Simulation summary

In experiments on ZnN6 (phase not stated), the formation enthalpy is 52 kcal/mol, or 0.322 eV/atom (298.15 K). When ZnN6 in P2_1/c is calculated with rev-vdW-DF2, the formation energy is 0.33 eV/atom.
We ran r2SCAN-L on FePSe4 in C2/m (remark: doubtful: it includes the strain energy of another functional's geometry) and found that its formation energy is -0.18 eV/atom.
We ran r2SCAN on LaLiGa in P63/mmc and found that its formation energy is -0.39 eV/atom.
When TaNbW2Co8 in P3m1 is calculated with HSE06, the formation energy is 0.51 eV/atom.
When PbSn2ZnSe4 in P4mm is calculated with LDA (remark: doubtful: it includes the strain energy of another functional's geometry), the formation energy is -0.40 eV/atom.
When Hf3Ni in Cmcm is calculated with PBEsol, the formation energy is -0.25 eV/atom.
When Ti5Pt4Al in P4/mmm is calculated with r2SCAN-L (remark: doubtful: it includes the strain energy of another functional's geometry), the formation energy is -0.73 eV/atom.
When Pb2Zn2SSe3 in R3m is calculated with SG4, the formation energy is -0.41 eV/atom.
We ran r2SCAN+D3(BJ) on Al4Bi2SeS in I-4m2 and found that its formation energy is -0.17 eV/atom.
We ran rev-vdW-DF2 on Ca2Al2Te5 in P-3m1 and found that its formation energy is -0.94 eV/atom.
When C6H10Cl4N4Pd in P-1 is calculated with r2SCAN+D3(BJ), the formation energy is -0.28 eV/atom.
We ran r2SCAN on SrCa3Ge4O12 in Pm (remark: doubtful: it includes the strain energy of another functional's geometry) and found that its formation energy is -2.49 eV/atom.